Calculated properties

Task: estimate the r2SCAN+rVV10 result for NaAuBr4 in P-1.
Answer: E_f -0.73 eV per atom

Task: estimate the r²SCAN result for RhVO4H in P2/m.
Answer: E_f -1.64 eV per atom

Task: estimate the HSEsol result for RbBiHf2O6 in Cm.
Answer: E_f -2.77 eV per atom

Task: estimate the r²SCAN result for RhSbO4 in Pnc2.
Answer: E_f -1.28 eV per atom

Q: What does r²SCAN give for Mo3Se3I in R-3?
A: The E_f is -0.59 eV per atom.

Task: estimate the r²SCAN result for RuRh5IrB3 in Cmc2_1.
Answer: E_f -0.23 eV per atom

Task: estimate the r2SCAN+rVV10 result for ordered In0.5Ga0.5S in P6_3mc.
Answer: E_f -0.70 eV per atom

Q: What does r²SCAN give for SrUTi2O6 in Pmn2_1?
A: The E_f is -3.35 eV per atom.